DFT results

Crystal, Space group, Method, Calculated band gap [eV]
Ag4I3Cl, Pm-3m, PBE, 0.36
GaAlPSb, Pm, PBE0, 1.56